Simulation summary

Compound; Case; Theory; Remark; Result
one Si atom on a free-standing hexagonal BN monolayer with two adjacent atoms missing; sitting at the deepest site available to it; HSE06-D3(BJ) on r2SCAN+rVV10 geometries; bonds of the sheet break open; theoretical E_LUMO − E_HOMO at Γ (70 sheet atoms per periodic cell) 3.36 eV
one HCl molecule on free-standing monolayer hexagonal BN with a 13-atom nanopore (the three rings meeting at one B) whose 9 rim atoms each bear a single H; at the equilibrium physisorption geometry; HSE06-D3(BJ) on r2SCAN+rVV10 geometries; -; theoretical E_LUMO − E_HOMO at Γ (92 sheet atoms per periodic cell) 5.19 eV